Computed values

Within HSE, Ru3Mo4 (No. 139) (in the W3Mo4 lattice) is found to have a density of electronic states g(E) within roughly 0.2 eV on either side of the Fermi level of 0.774 states/eV per atom.
La2PdAs2 (No. 194) (pressurized to 1.5 GPa) was studied in r2SCAN-L, where its V/N equals 24.9 Å³/atom.